We ran r2SCAN+U on Ta₂V₄O₉ (Pbcn) and found that its theoretical Kane energy of the transition across the least direct gap is 0.11 eV, its theoretical height of the onset of absorption above the band gap is 0.08 eV, its birefringence at 589 nm is 0.370 and its refractive index at 589 nm is 2.89.
We ran r2SCAN+D4 on GeS (R-3m) and found that its theoretical Kane energy of the transition across the least direct gap is 0.19 eV.
We ran r2SCAN+rVV10 on Ba3Ti3O6(BO3)2 (P-62m) and found that its theoretical Kane energy of the transition across the least direct gap is 0.75 eV.
When LaBiTc₂O₁₀ (Pc) (gap: HSE06, wavelength: 589, thickness: 500) is calculated with DFT-r2SCAN, the theoretical Kane energy of the transition across the least direct gap is 0.19 eV.
We ran DFT-r2SCAN on hexagonal InGaO3 (P63/mmc) (gap: HSE06, wavelength: 589, thickness: 500) and found that its theoretical Kane energy of the transition across the least direct gap is 3.12 eV.
When ZnAl₃ZrN₅ (R3m) (gap: HSE06, wavelength: 589, thickness: 500) is calculated with DFT-r2SCAN, the theoretical Kane energy of the transition across the least direct gap is 1.42 eV.
When La₂CuScO₆ (P2₁/c) is calculated with r2SCAN+U, the theoretical Kane energy of the transition across the least direct gap is 0.11 eV, the theoretical height of the onset of absorption above the band gap is 0.07 eV, the birefringence at 589 nm is 0.391 and the refractive index at 589 nm is 2.14.
When Na4SrBi2 (R-3m) is calculated with DFT-r2SCAN, the theoretical Kane energy of the transition across the least direct gap is 3.66 eV.
We ran DFT-r2SCAN on GaO (Pnnm) and found that its theoretical Kane energy of the transition across the least direct gap is 4.31 eV.
We ran DFT-r2SCAN on CuHgTeBr (Pmma) and found that its theoretical Kane energy of the transition across the least direct gap is 0.00 eV.
We ran r2SCAN+U on Ra₂CuO₃ (Immm) and found that its theoretical Kane energy of the transition across the least direct gap is 1.04 eV, its theoretical height of the onset of absorption above the band gap is 0.13 eV, its birefringence at 589 nm is 1.669 and its refractive index at 589 nm is 1.90.
When Ra2LuTaO6 (Fm-3m) (gap: own, wavelength: 266, thickness: 500) is calculated with DFT-r2SCAN, the theoretical Kane energy of the transition across the least direct gap is 0.77 eV.
When orthorhombic Ga₂Se₃ (Imm2) is calculated with DFT-r2SCAN, the theoretical Kane energy of the transition across the least direct gap is 1.49 eV.
When DyHS (P6₃/mmc) is calculated with r2SCAN+rVV10 (remark: 4f levels left out), the theoretical Kane energy of the transition across the least direct gap is 0.00 eV.
When CuFeO₂ (I-4m2) is calculated with r2SCAN+U, the theoretical Kane energy of the transition across the least direct gap is 0.09 eV, the theoretical height of the onset of absorption above the band gap is 0.11 eV, the birefringence at 589 nm is 0.483 and the refractive index at 589 nm is 2.89.
When Ba4ZrO6 (R-3c) is calculated with DFT-r2SCAN, the theoretical Kane energy of the transition across the least direct gap is 0.00 eV.
We ran DFT-r2SCAN on BaSr6PbBe4Ti7O26 (Cm) (gap: HSE06, wavelength: 589, thickness: 500) and found that its theoretical Kane energy of the transition across the least direct gap is 0.00 eV.
When perovskite GdNiO₃ (Pnma) (gap: HSE06, wavelength: 633, thickness: 200) is calculated with r2SCAN+U, the theoretical Kane energy of the transition across the least direct gap is 0.87 eV.
When LiLaInNbN4 (I-4) is calculated with DFT-r2SCAN, the theoretical Kane energy of the transition across the least direct gap is 0.40 eV.
We ran r2SCAN+rVV10 on Li2NbVS4 (Pmma) and found that its theoretical Kane energy of the transition across the least direct gap is 0.00 eV.
When Rb₂Te₂ (P6₃/mmc) is calculated with r2SCAN+rVV10, the theoretical Kane energy of the transition across the least direct gap is 0.84 eV.
We ran DFT-r2SCAN on Ca₂Hf₅O₁₂ (C2) and found that its theoretical Kane energy of the transition across the least direct gap is 0.01 eV.
When Ge₄S₅ (Cmcm) is calculated with r2SCAN+D4, the theoretical Kane energy of the transition across the least direct gap is 1.48 eV.
When TiVO₃ (Pna2₁) is calculated with r2SCAN+U, the theoretical Kane energy of the transition across the least direct gap is 0.00 eV, the theoretical height of the onset of absorption above the band gap is 0.12 eV, the birefringence at 589 nm is 0.251 and the refractive index at 589 nm is 2.32.